{"formula": "La3Ni2IrZn3", "sg": "P-6", "xc": "LAK", "remark": "doubtful: it includes the strain energy of another functional's geometry", "energy of mixing from LaIrZn and LaNiZn in the P-62m structure [meV/atom]": -11.67}